First-principles data

non-crystalline In–Ga–Zn oxide with [In]:[Ga]:[Zn] = 3:1:2, O atom (bonded to 1 In, 1 Ga and 2 Zn; 3.76 Å from the defect) at interstitial H (charge -1; as a hydroxyl; nearest metals In at 2.5 Å, In at 2.6 Å, Zn at 2.6 Å, Zn at 2.7 Å and Zn at 2.7 Å); LAK on r²SCAN geometries (remark: such values missed their lab check; a learned potential made the glass; metals trap two of the electrons, and in HSE06 such forms are almost never as stable as charge +1; includes a lasting rearrangement of the glass); ¹⁷O NMR quadrupolar coupling parameter C_Q: -3.81 MHz
a-InZnO (In:Zn = 1:2), O atom (bonded to 1 In and 3 Zn at 1.94 to 2.07 Å), quenched structure 6, no defects; r2SCAN meta-GGA (remark: such values missed their lab check; a learned potential made the glass); ¹⁷O NMR quadrupolar coupling parameter C_Q: -2.67 MHz; quadrupolar asymmetry parameter η_Q: 0.67
a-InZnO (In:Zn = 1:5), O atom (bonded to 1 In and 3 Zn at 1.94 to 2.11 Å), quenched structure 3, no defects; r2SCAN meta-GGA (remark: such values missed their lab check; a learned potential made the glass; the sign means little, as η is near 1); ¹⁷O NMR quadrupolar coupling parameter C_Q: -2.19 MHz; quadrupolar asymmetry parameter η_Q: 0.96
non-crystalline In–Ga–Zn oxide with [In]:[Ga]:[Zn] = 2:3:1, O atom (bonded to 1 In and 2 Ga at 1.85 to 2.18 Å), quenched structure 5, no defects; HSE06 on r²SCAN geometries (remark: such values missed their lab check; a learned potential made the glass); ¹⁷O NMR quadrupolar coupling parameter C_Q: 5.88 MHz
amorphous In-Ga-Zn oxide (In:Ga:Zn = 1:2:1), O atom (bonded to 3 Ga; 2.58 Å from the defect) at an O vacancy with two H 2.2 and 4.7 Å away (charge +2; as one H on metal and a hydroxyl; the missing O was bonded to 2 In, 1 Ga and 1 Zn; the metals nearest to the vacant site are Zn at 2.0 Å, Ga at 2.1 Å, In at 2.5 Å, In at 2.9 Å and Ga at 3.2 Å); r2SCAN meta-GGA (remark: such values missed their lab check; a learned potential made the glass); ¹⁷O NMR quadrupolar coupling parameter C_Q: 5.35 MHz; quadrupolar asymmetry parameter η_Q: 0.04
a-GaZnO (Ga:Zn = 1:5), O atom (bonded to 1 Ga and 2 Zn; 2.92 Å from the defect) at interstitial H (charge -1; as H on metal; nearest metals Zn at 1.6 Å, Zn at 1.7 Å, Ga at 3.3 Å, Zn at 3.4 Å and Zn at 3.5 Å); HSE06 on r²SCAN geometries (remark: such values missed their lab check; a learned potential made the glass; usually not the lowest form at this charge; includes a lasting rearrangement of the glass); ¹⁷O NMR quadrupolar coupling parameter C_Q: 6.52 MHz
non-crystalline In–Ga–Zn oxide with [In]:[Ga]:[Zn] = 1:4:1, O atom (of a hydroxyl; neighbours Ga at 1.96 Å (which has 6 O), Zn at 2.01 Å (4 O), Ga at 2.13 Å (5 O); H at 0.983 Å; 0.98 Å from the defect) at interstitial H (charge -1; as a hydroxyl; nearest metals Zn at 2.4 Å, Ga at 2.4 Å, Ga at 2.4 Å, Ga at 2.5 Å and Ga at 2.7 Å); r2SCAN meta-GGA (remark: such values missed their lab check; a learned potential made the glass; metals trap two of the electrons, and in HSE06 such forms are almost never as stable as charge +1; includes a lasting rearrangement of the glass); ¹⁷O NMR quadrupolar coupling parameter C_Q: -4.52 MHz; quadrupolar asymmetry parameter η_Q: 0.06
a-InGaO (In:Ga = 1:5), O atom (bonded to 1 In and 2 Ga at 1.84 to 2.07 Å), quenched structure 4, no defects; r2SCAN meta-GGA (remark: such values missed their lab check; a learned potential made the glass); ¹⁷O NMR quadrupolar coupling parameter C_Q: 4.62 MHz; quadrupolar asymmetry parameter η_Q: 0.63
a-InGaO (In:Ga = 1:2), O atom (bonded to 1 In and 2 Ga; 2.50 Å from the defect) at an O vacancy (charge +2; the missing O was bonded to 1 In and 3 Ga; nearest metals Ga at 1.8 Å, Ga at 2.3 Å, In at 2.8 Å, Ga at 3.2 Å and Ga at 3.5 Å); LAK on r²SCAN geometries (remark: such values missed their lab check; a learned potential made the glass); ¹⁷O NMR quadrupolar coupling parameter C_Q: 3.94 MHz
non-crystalline In–Ga–Zn oxide with [In]:[Ga]:[Zn] = 4:1:1, O atom (bonded to 3 In; to 3 In and 1 Zn without the defect; 2.70 Å from the defect) at interstitial H (charge -1; as H on metal; nearest metals Zn at 1.6 Å, In at 2.4 Å, Ga at 2.9 Å, In at 3.0 Å and In at 3.0 Å); r2SCAN meta-GGA (remark: such values missed their lab check; a learned potential made the glass; usually not the lowest form at this charge); ¹⁷O NMR quadrupolar coupling parameter C_Q: 3.64 MHz; quadrupolar asymmetry parameter η_Q: 0.60
non-crystalline In–Ga–Zn oxide with [In]:[Ga]:[Zn] = 5:1:6, O atom (neighbours Zn at 1.90 Å (which has 3 O), Zn at 1.90 Å (4 O), In at 2.06 Å (6 O); 3.2 Å from the defect) at an O vacancy with one H 3.2 Å away (charge -1; as H on metal; the missing O was bonded to 1 In, 1 Ga and 1 Zn; the metals nearest to the vacant site are In at 1.7 Å, In at 2.0 Å, In at 2.3 Å, Zn at 2.3 Å and Zn at 3.7 Å); r2SCAN meta-GGA (remark: such values missed their lab check; a learned potential made the glass; the structure isn't a minimum in HSE06; metals trap two of the electrons, and in HSE06 such forms are almost never as stable as charge +1); ¹⁷O NMR quadrupolar coupling parameter C_Q: 4.39 MHz; quadrupolar asymmetry parameter η_Q: 0.56
non-crystalline In–Ga–Zn oxide with [In]:[Ga]:[Zn] = 3:2:1, O atom (bonded to 2 In and 2 Ga at 2.10 to 2.32 Å), quenched structure 5, no defects; r2SCAN meta-GGA (remark: such values missed their lab check; a learned potential made the glass); ¹⁷O NMR quadrupolar coupling parameter C_Q: 2.37 MHz; quadrupolar asymmetry parameter η_Q: 0.11
a-GaZnO (Ga:Zn = 1:1), O atom (bonded to 3 Ga; 2.94 Å from the defect) at interstitial H (charge +1; as a hydroxyl; nearest metals Zn at 2.3 Å, Ga at 2.6 Å, Ga at 2.6 Å, Zn at 2.6 Å and Zn at 2.7 Å); HSE06 on r²SCAN geometries (remark: such values missed their lab check; a learned potential made the glass); ¹⁷O NMR quadrupolar coupling parameter C_Q: 5.70 MHz
a-InGaZnO4 (cooling rate 3 K/ps), O atom (bonded to 2 In, 1 Ga and 1 Zn; 2.69 Å from the defect) at an O vacancy with one H 2.3 Å away (charge -1; as H on metal; the missing O was bonded to 2 In and 1 Ga; the metals nearest to the vacant site are Ga at 1.4 Å, In at 1.8 Å, In at 2.2 Å, Ga at 3.3 Å and Zn at 3.5 Å); HSE06 on r²SCAN geometries (remark: such values missed their lab check; a learned potential made the glass; metals trap two of the electrons, and in HSE06 such forms are almost never as stable as charge +1); ¹⁷O NMR quadrupolar coupling parameter C_Q: -2.37 MHz
a-InZnO (In:Zn = 5:1), O atom (bonded to 4 In; 2.64 Å from the defect) at interstitial H (charge -1; as H on metal; nearest metals In at 1.8 Å, In at 2.3 Å, In at 2.5 Å, In at 3.1 Å and In at 3.1 Å); LAK on r²SCAN geometries (remark: such values missed their lab check; a learned potential made the glass; usually not the lowest form at this charge; includes a lasting rearrangement of the glass; the sign means little, as η is near 1); ¹⁷O NMR quadrupolar coupling parameter C_Q: 1.15 MHz
amorphous Ga-Zn oxide (Ga:Zn = 5:1), O atom (bonded to 3 Ga at 1.86 to 1.95 Å), defect-free, quenched sample 3; r2SCAN meta-GGA (remark: such values missed their lab check; a learned potential made the glass); ¹⁷O NMR quadrupolar coupling parameter C_Q: 5.95 MHz; quadrupolar asymmetry parameter η_Q: 0.20
non-crystalline In–Ga–Zn oxide with [In]:[Ga]:[Zn] = 10:1:1, O atom (bonded to 3 In; 2.68 Å from the defect) at an O vacancy holding one H (charge -1; as H on metal; the missing O was bonded to 3 In and 1 Zn; nearest metals In at 2.1 Å, In at 2.1 Å, Zn at 2.2 Å, In at 2.6 Å and Zn at 3.7 Å); LAK on r²SCAN geometries (remark: such values missed their lab check; a learned potential made the glass; it may ionize in a larger cell; metals trap two of the electrons, and in HSE06 such forms are almost never as stable as charge +1); ¹⁷O NMR quadrupolar coupling parameter C_Q: 5.27 MHz
non-crystalline In–Ga–Zn oxide with [In]:[Ga]:[Zn] = 1:3:6, O atom (bonded to 1 In, 1 Ga and 1 Zn; 2.86 Å from the defect) at an O vacancy holding one H (charge -1; as H on metal; the missing O was bonded to 4 Zn; nearest metals Zn at 1.6 Å, Zn at 1.8 Å, Zn at 1.8 Å, Zn at 2.3 Å and Zn at 3.1 Å); r2SCAN meta-GGA (remark: such values missed their lab check; a learned potential made the glass; metals trap two of the electrons, and in HSE06 such forms are almost never as stable as charge +1); ¹⁷O NMR quadrupolar coupling parameter C_Q: 5.57 MHz; quadrupolar asymmetry parameter η_Q: 0.18
a-InZnO (In:Zn = 1:3), O atom (bonded to 1 In and 3 Zn; 3.94 Å from the defect) at an O vacancy (charge 0; the missing O was bonded to 2 In and 2 Zn; nearest metals In at 1.5 Å, In at 2.0 Å, Zn at 2.5 Å, Zn at 2.9 Å and Zn at 3.0 Å); LAK on r²SCAN geometries (remark: such values missed their lab check; a learned potential made the glass; includes a lasting rearrangement of the glass); ¹⁷O NMR quadrupolar coupling parameter C_Q: 3.37 MHz
a-GaZnO (Ga:Zn = 1:2), O atom (bonded to 3 Ga; 2.47 Å from the defect) at an O vacancy holding one H (charge -1; as H on metal; the missing O was bonded to 1 Ga and 2 Zn; nearest metals Zn at 1.3 Å, Zn at 2.0 Å, Ga at 2.7 Å, Ga at 3.2 Å and Ga at 3.4 Å); HSE06 on r²SCAN geometries (remark: such values missed their lab check; a learned potential made the glass; metals trap two of the electrons, and in HSE06 such forms are almost never as stable as charge +1); ¹⁷O NMR quadrupolar coupling parameter C_Q: 6.66 MHz
a-InZnO (In:Zn = 2:1), O atom (bonded to 4 Zn at 1.91 to 2.29 Å), quenched structure 8, no defects; HSE06 on r²SCAN geometries (remark: such values missed their lab check; a learned potential made the glass); ¹⁷O NMR quadrupolar coupling parameter C_Q: 1.83 MHz
non-crystalline In–Ga–Zn oxide with [In]:[Ga]:[Zn] = 2:1:2, O atom (bonded to 2 In and 1 Zn; 3.29 Å from the defect) at an O vacancy holding two H (charge 0; as two H on metals; the missing O was bonded to 2 In and 1 Zn; nearest metals Zn at 2.0 Å, In at 2.1 Å, Zn at 2.9 Å, In at 3.1 Å and Zn at 3.4 Å); HSE06 on r²SCAN geometries (remark: such values missed their lab check; a learned potential made the glass; includes a lasting rearrangement of the glass; the sign means little, as η is near 1); ¹⁷O NMR quadrupolar coupling parameter C_Q: -3.47 MHz
a-InGaO (In:Ga = 3:1), O atom (bonded to 3 In at 2.01 to 2.11 Å), quenched structure 7, no defects; r2SCAN meta-GGA (remark: such values missed their lab check; a learned potential made the glass); ¹⁷O NMR quadrupolar coupling parameter C_Q: 5.65 MHz; quadrupolar asymmetry parameter η_Q: 0.39
amorphous In-Ga-Zn oxide (In:Ga:Zn = 3:1:1), O atom (bonded to 2 In and 1 Zn; to 3 In and 1 Zn without the defect; 1.45 Å from the defect) at interstitial H (charge +1; as a hydroxyl; nearest metals In at 2.5 Å, Ga at 2.6 Å, Zn at 2.6 Å, In at 2.6 Å and In at 2.7 Å); r2SCAN meta-GGA (remark: such values missed their lab check; a learned potential made the glass); ¹⁷O NMR quadrupolar coupling parameter C_Q: 3.19 MHz; quadrupolar asymmetry parameter η_Q: 0.78
non-crystalline In–Ga–Zn oxide with [In]:[Ga]:[Zn] = 1:1:4, O atom (bonded to 4 Zn at 1.95 to 2.05 Å), quenched structure 6, no defects; HSE06 on r²SCAN geometries (remark: such values missed their lab check; a learned potential made the glass); ¹⁷O NMR quadrupolar coupling parameter C_Q: 2.33 MHz
a-GaZnO (Ga:Zn = 2:1), O atom (bonded to 1 Ga and 2 Zn; 3.69 Å from the defect) at an O vacancy (charge +2; the missing O was bonded to 3 Ga; nearest metals Ga at 2.7 Å, Ga at 2.7 Å, Ga at 3.3 Å, Zn at 3.3 Å and Ga at 3.3 Å); LAK on r²SCAN geometries (remark: such values missed their lab check; a learned potential made the glass); ¹⁷O NMR quadrupolar coupling parameter C_Q: 4.47 MHz
non-crystalline In–Ga–Zn oxide with [In]:[Ga]:[Zn] = 2:1:3, O atom (bonded to 2 In and 2 Zn; 3.74 Å from the defect) at interstitial H (charge -1; as a hydroxyl; nearest metals Zn at 2.4 Å, Ga at 2.5 Å, Ga at 2.5 Å, Ga at 2.6 Å and Zn at 3.3 Å); LAK on r²SCAN geometries (remark: such values missed their lab check; a learned potential made the glass; metals trap two of the electrons, and in HSE06 such forms are almost never as stable as charge +1; includes a lasting rearrangement of the glass); ¹⁷O NMR quadrupolar coupling parameter C_Q: -3.29 MHz
a-InGaO (In:Ga = 1:1), O atom (bonded to 4 In; 3.61 Å from the defect) at an O vacancy with one H 4.3 Å away (charge -1; as H on metal; the missing O was bonded to 1 In and 2 Ga; the metals nearest to the vacant site are Ga at 1.6 Å, Ga at 1.7 Å, In at 1.8 Å, Ga at 2.7 Å and Ga at 4.2 Å); HSE06 on r²SCAN geometries (remark: such values missed their lab check; a learned potential made the glass; metals trap two of the electrons, and in HSE06 such forms are almost never as stable as charge +1); ¹⁷O NMR quadrupolar coupling parameter C_Q: -1.05 MHz
amorphous-phase Ga2O3, O atom (bonded to 3 Ga; 3.18 Å from the defect) at an O vacancy (charge 0; the missing O was bonded to 3 Ga; nearest metals Ga at 1.5 Å, Ga at 1.6 Å, Ga at 2.1 Å, Ga at 3.2 Å and Ga at 3.4 Å); r2SCAN meta-GGA (remark: such values missed their lab check; a learned potential made the glass); ¹⁷O NMR quadrupolar coupling parameter C_Q: 6.78 MHz; quadrupolar asymmetry parameter η_Q: 0.02
amorphous-phase In2O3, O atom (bonded to 4 In at 2.10 to 2.22 Å), quenched structure 5, no defects; r2SCAN meta-GGA (remark: such values missed their lab check; a learned potential made the glass); ¹⁷O NMR quadrupolar coupling parameter C_Q: -1.23 MHz; quadrupolar asymmetry parameter η_Q: 0.41
a-InZnO (In:Zn = 1:1), O atom (bonded to 1 In and 3 Zn; 2.56 Å from the defect) at an O vacancy with one H 2.3 Å away (charge -1; as H on metal; the missing O was bonded to 1 In and 3 Zn; the metals nearest to the vacant site are In at 1.5 Å, Zn at 1.7 Å, Zn at 1.9 Å, Zn at 2.4 Å and Zn at 3.4 Å); r2SCAN meta-GGA (remark: such values missed their lab check; a learned potential made the glass; it may ionize in a larger cell; metals trap two of the electrons, and in HSE06 such forms are almost never as stable as charge +1); ¹⁷O NMR quadrupolar coupling parameter C_Q: -1.61 MHz; quadrupolar asymmetry parameter η_Q: 0.86
a-InGaO (In:Ga = 2:1), O atom (bonded to 3 In and 1 Ga at 1.88 to 2.28 Å), quenched structure 4, no defects; HSE06 on r²SCAN geometries (remark: such values missed their lab check; a learned potential made the glass); ¹⁷O NMR quadrupolar coupling parameter C_Q: -2.77 MHz